| crystal | space group | case | theory | electron affinity [eV] |
|---|---|---|---|---|
| InBiSe2 (indium bismuth selenide) | #160 | (11-20) facet, d_slab = 8.4 Å | DFT-PBEsol | 3.7 |